First-principles data

Compound, Symmetry, System, Functional, Result
La3Pd4Ge4, "Immm, no. 71", -, DFT (r2SCAN), Tc (μ* = 0.10) 5.5 K; Tc (μ* = 0.16) 3.3 K
La2AgP2O, "C2/m, no. 12", T = 600 K, DFT (r2SCAN), κ_lat 1.5 W/m·K; lattice thermal conductivity without isotope scattering 1.5 W/m·K; lattice thermal conductivity at a grain size of 100 nm 1.2 W/m·K; thermal diffusivity α (lattice only) 0.76 mm²/s; heat capacity at constant volume (Cv) 1.91 MJ/(m³ K); heat-capacity-weighted phonon–phonon linewidth in per cent of frequency 5.0
Na5OsO6, "C2/m, no. 12", -, DFT (r2SCAN), distance between the nearest osmium and oxygen atoms 1.85 angstrom; distance between the nearest sodium and oxygen atoms 2.27 angstrom
RhAsO4, I41md, -, DFT (r2SCAN), total (electronic + ionic) dielectric constant 24.9